With B2GP-PLYP-D3(BJ)//ωB97X-D3(BJ), we obtain for the gas-phase dissociation NbPhCl4 → NbPhCl3 + Cl (remark: not checked against measurements) a bond dissociation energy at 0 K of 3.23 eV.